Task: estimate the r2SCAN+rVV10//rev-vdW-DF2 result for CH3CHCH2/Ru(10-11) (remark: the same calculation in rev-vdW-DF2 missed its lab check).
Answer: ΔE_ads (negative for stable adsorption) -1.91 eV and formation energy with CH4(g) and H2(g) as reference states 1.26 eV

Q: What does r2SCAN+rVV10//rev-vdW-DF2 give for the Langmuir–Hinshelwood step cyclo[CCHCH2CHCHCHCH2CH](a) + O(a) → cyclo[CCCH2CHCHCHCH2CH](a) + OH(a) over Rh(111) (remark: the same calculation in rev-vdW-DF2 missed its lab check; the slab's lower magnetic state isn't used)?
A: The activation energy relative to the separately adsorbed reactants is 1.43 eV.